Computed values

- rhombohedral Al4C3 [R-3m], +1.2% shear strain between [1-100] and [11-20]: mBJ (remark: doubtful) effective mass of electrons 0.39 m_e
- SiO2 [P6322], -1.6% uniaxial strain along [11-20]: TASK effective mass of electrons 0.59 m_e; vs lab value: SiO2 (amorphous): electron mass 0.5 m_e (film, tunnelling effective mass, thermally grown thin oxide, Fowler-Nordheim tunnelling)
- As1 Cl6 Ga1 [R-3, #148]: GLLB-SC effective mass of electrons 0.82 m_e
- Cs1 F5 Fr1 Mn1 [Pmmm, #47], cell parameters taken from FrRbMnF5: r²SCAN (remark: doubtful) effective mass of electrons 7.81 m_e
- CdAlAsTe [R3m]: MS2 effective mass of electrons 0.10 m_e
- C6H18Cr2N12 [R-3], +1.6% uniaxial strain along [1-100]: r2SCAN+rVV10 (remark: doubtful) effective mass of electrons 3.76 m_e
- Mg2HgZnSe3S [Cm]: GLLB-SC effective mass of electrons 0.18 m_e
- pyrite-type GeN2 [Pa-3]: r²SCAN effective mass of electrons 0.51 m_e
- C18H12F4 [P-1]: rVV10 (remark: doubtful: the cell isn't fully relaxed) effective mass of electrons 1.82 m_e
- F6 I1 Tl1 [R-3m, #166]: GGA-PBEsol effective mass of electrons 1.31 m_e
- C10H14O4Pt [P-1], -0.8% biaxial strain in the (001) plane: rVV10 effective mass of electrons 2.62 m_e
- Al1 H5 Li2 [P4/mmm, #123]: HSE effective mass of electrons 0.64 m_e
- Al3 In1 S1 Te5 [Cm, #8]: r2SCAN+rVV10 effective mass of electrons 0.31 m_e
- YAlN2 [C2/m]: r²SCAN effective mass of electrons 0.39 m_e
- Al2 N5 Sc3 [I-4m2, #119], cell parameters taken from Sc3Ga2N5: GGA-PBEsol effective mass of electrons 0.85 m_e
- O6 Sc1 Y3 [R3, #146], +1.6% axial strain in the [0001] direction: AK13 effective mass of electrons 2.13 m_e
- Al1 Ge1 O5 Y1 [Pbam, #55]: GGA-PBEsol effective mass of electrons 0.45 m_e
- HgZn4S2Te3 [Cm]: GGA-PBEsol effective mass of electrons 0.08 m_e
- Bi2SSe2 [C2/m]: AM05 (remark: doubtful) effective mass of electrons 0.15 m_e
- Zn3Se2Te [I-4m2], +3% uniaxial strain along [100], other dimensions held: GGA-PBEsol effective mass of electrons 0.08 m_e
- CdGe2Br6 [C2/m], on the lattice of PbGe2Br6: r2SCAN+rVV10 effective mass of electrons 0.54 m_e
- C6H5FN2O2 [P21/c]: r²SCAN (remark: doubtful) effective mass of electrons 3.26 m_e
- Be2HgZn2Te5 [I-4m2]: TASK (remark: doubtful) effective mass of electrons 0.21 m_e
- wurtzite-stannite Cu2ZnGeS4 [Pmn21], +1.6% uniaxial strain along [010]: r²SCAN effective mass of electrons 0.19 m_e